First-principles data

1. GaBSb2 (P-4m2): MACE-MPA-0 (machine-learned potential) volume per atom 23.6 Å3/atom
2. LaPt (P63/mmc): HSE12s+SOC volume per atom 26.6 Å3/atom
3. Al3Ga4Sb2As5 (Imm2, orthorhombic): PBEsol volume per atom 24.4 Å3/atom
4. PdRaCl6 (R-3m, rhombohedral): PBEsol volume per atom 25.3 Å3/atom
5. ZnAg2SiSSe3 (Cm, monoclinic): MACE-MPA-0 (machine-learned potential) volume per atom 24.2 Å3/atom
6. Y3SbO6 (R-3, rhombohedral): r²SCAN volume per atom 15.2 Å3/atom
7. CsSrCaO6Br (R3): HSE06 volume per atom 16.3 Å3/atom
8. Na3KI4 (Cmmm, orthorhombic): PBEsol volume per atom 35.3 Å3/atom
9. PtCoTi6 (I4/mmm, tetragonal), biaxial ε_∥ = -1%, (001) plane: PBEsol volume per atom 15.0 Å3/atom
10. AlIn3N2As2 (P3m1, trigonal): r²SCAN volume per atom 20.0 Å3/atom
11. MoV3Nb2 (R-3m, rhombohedral): mBEEF volume per atom 15.4 Å3/atom
12. Cs4Li3AgTi2Te8 (C2): r²SCAN volume per atom 37.1 Å3/atom
13. Hf5Zn3 (P4/mmm): PBEsol volume per atom 18.6 Å3/atom
14. Ni3IrCa2P4 (P-4m2, tetragonal): HSE06 volume per atom 14.6 Å3/atom
15. CdCu2GeSe4 (P1, triclinic): r²SCAN volume per atom 23.2 Å3/atom
16. Co4Ir2MoNb (Amm2, orthorhombic): SevenNet-0 (machine-learned potential) volume per atom 13.1 Å3/atom
17. AgI4 (C2/m, monoclinic): r2SCAN+D3(BJ) volume per atom 41.5 Å3/atom
18. PtMo3S4Te4 (R3m, rhombohedral): MACE-MPA-0 (machine-learned potential) volume per atom 22.8 Å3/atom
19. Ru2O3 (Cmcm, orthorhombic): r²SCAN volume per atom 10.5 Å3/atom
20. Pd3Ni3Ag2AuSn6 (R3), +1% biaxial strain in the (10-10) plane: HSE06 volume per atom 18.2 Å3/atom
21. Rb2GeH5F (I4mm, tetragonal): r²SCAN volume per atom 15.7 Å3/atom
22. Sn3Sr4O10 (I4/mmm, tetragonal), biaxial ε_∥ = +1.6%, (100) plane: r²SCAN volume per atom 14.4 Å3/atom
23. RhNaF6 (R-3, rhombohedral): SevenNet-l3i5 (machine-learned potential) volume per atom 15.6 Å3/atom
24. GaHgCsF6 (P312, trigonal): PET-OMat-S+D3(BJ) (machine-learned potential) volume per atom 20.2 Å3/atom
25. Al2Ga3N3As2 (C2), +1.5% biaxial strain in the (001) plane: PBEsol volume per atom 14.9 Å3/atom
26. Zr2HfS5Te (P1, triclinic), ordering with P1 symmetry, 44% of pairs unlike: PET-OMat-S+D3(BJ) (machine-learned potential) volume per atom 23.3 Å3/atom
27. AlMn (Pm-3m, cubic), biaxial ε_∥ = +0.8%, (001) plane: LDA volume per atom 12.0 Å3/atom
28. ZrPbLa2O6 (R3, rhombohedral): SevenNet-0 (machine-learned potential) volume per atom 16.9 Å3/atom
29. V5Ba5O14 (P-3m1, trigonal), at 4 gigapascals: PBEsol (remark: doubtful) volume per atom 13.5 Å3/atom
30. SnGeSb (P-3m1): PET-MAD-S 1.6 (machine-learned potential) volume per atom 34.7 Å3/atom
31. Ru2LaGeSi (I4mm, tetragonal), biaxial ε_∥ = +1.5%, (001) plane: PET-MAD-S 1.6 (machine-learned potential) volume per atom 18.6 Å3/atom
32. NbTaBi2O8 (P2/c, monoclinic): PBEsol volume per atom 15.6 Å3/atom